Computed values

According to HSE06, N_O near the a-SiO2/a-InGaZnO4 interface (z = 0.8 Å into a-InGaZnO4 (z = 0 at interface 1), bonding neighbors: 1 Ga, 1 In, 1 Si) (remark: one site in one model; one charge is only metastable; the glass itself may hold the carrier; includes a wider rearrangement of the stack; not converged with the cell's size; an unsure charge correction; this method missed its lab check; includes rebonding) has an ε_vert(+4→+5) − E_VBM(a-InGaZnO4) of 0.16 eV, a relaxation energy after the vertical transition from charge +4 to +5 of 2.84 eV and a total mass-weighted displacement, +5/+4 of 13.4 amu^½ Å.